{"formula": "Hf5NbFe4 intermetallic", "sg": "P4/mmm", "case": "(101) face, 6.1 Å slab", "xc": "r²SCAN", "remark": "doubtful: it includes the strain energy of another functional's geometry", "surface energy [J/m²]": 2.8}